DFT results

r2SCAN on HSE06 geometries gives the Ta–Sc complex (TaHf–ScHf) in monoclinic HfO2 (charge -1, spin 1/2, about C1 symmetry, nucleus: Hf with 7 O at 2.01 to 2.27 Å, 4.01 Å from the atom with the most spin) (remark: hardly checked against measurements for such a metal; the isotropic part lacks core polarization) an isotropic hyperfine coupling constant of ¹⁷⁷Hf of 5.20 MHz and a ¹⁷⁷Hf dipolar HFC A_dip (A∥ = A_iso + 2A_dip) of 0.32 MHz.